First-principles data

Calculations on a (110) slab of cubic CuAlGe (F-43m, no. 216) (4.1 Å thick layer) with r²SCAN+D3(BJ)-ATM+SOC yield a calculated electronic band gap of 0.00 eV.
With r2SCAN, we obtain for tetragonal PbGe3Te12 (I4/mmm, no. 139) a V/N of 30.8 Å3/atom.